## ZrAuGe₂ (space group P4/mmm)
OFR2 results
DOS near E_F (about ±0.2 eV): 0.393 states/eV per atom

## Zr₂Pb₂CGe₃ (space group Pmm2)
hybrid DFT (HSE06) results
DOS near E_F (about ±0.2 eV): 0.392 states/eV per atom

## SrPdSi₃ (space group I4mm)
DFT (PBEsol) results
DOS near E_F (about ±0.2 eV): 0.324 states/eV per atom
Voigt–Reuss–Hill shear modulus: 47.02 GPa
VRH Young's modulus: 121.5 GPa
elastic stiffness constant C11: 143.9 GPa
elastic stiffness constant C12: 65.04 GPa
elastic stiffness constant C13: 75.49 GPa

## antiperovskite Mn₄N, [001] axis strained by +1.5%, remaining dimensions unchanged
r2SCAN+rVV10 results
DOS near E_F (about ±0.2 eV): 0.850 states/eV per atom
spin polarization around the Fermi energy: -65.89 %
largest local spin magnetic moment μ_spin: 3.903 μB
energy difference ΔE with respect to the unstrained lattice: 1.549 meV atom⁻¹
applied uniaxial stress (σ > 0 for tension): 2.514 GPa
expt.: unstrained Mn4N (ε, Pm-3m): ordered moment 3.53 μB (for Mn, 300 K, corner site Mn I (0,0,0), neutron diffraction)

## Ba₂Au (space group P3̄m1)
TPSS results
DOS near E_F (about ±0.2 eV): 0.827 states/eV per atom
mean magnitude of the group velocity on the Fermi surface: 4.258 10⁵ m/s

## EuNiGe₃ (space group I4mm)
PBEsol+U+SOC results
DOS near E_F (about ±0.2 eV): 0.322 states/eV per atom
largest local spin magnetic moment μ_spin: 6.663 μB
maximum absolute local orbital moment: 0.063 μB

## BaIrPdO₆ (space group P312), (0001) biaxial strain, ε_∥ = -2.4%, ε_⊥ = 0
DFT-LDA results
DOS near E_F (about ±0.2 eV): 0.579 states/eV per atom
spin polarization around the Fermi energy: 7.09 %
largest local spin magnetic moment μ_spin: 1.064 μB

## SrRhGa (space group P4/nmm), (001) biaxial strain, ε_∥ = +1.5%, ε_⊥ = 0
OFR2 results
DOS near E_F (about ±0.2 eV): 0.266 states/eV per atom
energy difference ΔE with respect to the unstrained lattice: 3.180 meV atom⁻¹
mean in-plane stress σ_∥ (positive = tensile): 2.150 GPa

## SrAgZn2Ga (space group Imm2), on the lattice of SrMgZn2Ga
SOGGA11 results
DOS near E_F (about ±0.2 eV): 0.581 states/eV per atom

## MgMoNi₂C (space group P4/mmm), at the lattice parameters of MgFeNi₂C
PBEsol+SOC results
DOS near E_F (about ±0.2 eV): 0.908 states/eV per atom
largest local spin magnetic moment μ_spin: 0.480 μB
maximum absolute local orbital moment: 0.034 μB

## Zr₂TiPt (space group P4/mmm)
r2SCAN+rVV10 results
DOS near E_F (about ±0.2 eV): 0.888 states/eV per atom
mean magnitude of the group velocity on the Fermi surface: 3.504 10⁵ m/s

## Pt₂Au₃ (space group R3̄m), (0001) in-plane biaxial strain of -2%
DFT-LDA results
DOS near E_F (about ±0.2 eV): 0.446 states/eV per atom

## In2AuBi3 (space group Cm)
DFT (PBEsol) results
DOS near E_F (about ±0.2 eV): 0.490 states/eV per atom

## ordered ZrW₀.₅Mo₀.₅ (space group P4mm)
DFT (PBEsol) results
DOS near E_F (about ±0.2 eV): 0.977 states/eV per atom
Voigt–Reuss–Hill shear modulus: 65.65 GPa
VRH Young's modulus: 172.2 GPa
elastic stiffness constant C11: 315.9 GPa
elastic stiffness constant C12: 92.89 GPa
elastic stiffness constant C13: 106.2 GPa

## Sc₂HfIr₂ (space group P3̄m1)
HSEsol results
DOS near E_F (about ±0.2 eV): 0.482 states/eV per atom

## ScPd₂ZnGa₂ (space group P3̄m1)
DFT (r2SCAN) results
DOS near E_F (about ±0.2 eV): 0.478 states/eV per atom